DFT results

Zr4AuGe(101) surface [P4/mcc, No. 124] (8.4 Å film) was studied in SCAN+rVV10, where its calculated energy band gap equals 0.00 eV.